Crystal	Space group	Theory	Enthalpy of formation [eV per atom]
CuNiF6	R-3	r2SCAN+U	-1.7
BaHfSi3O9	P-6c2, hexagonal	r2SCAN meta-GGA	-3.3
Cs2TiGe3O9	P63/m	r2SCAN meta-GGA	-2.2
RhAsTe	P2_13, cubic	r2SCAN meta-GGA	-0.6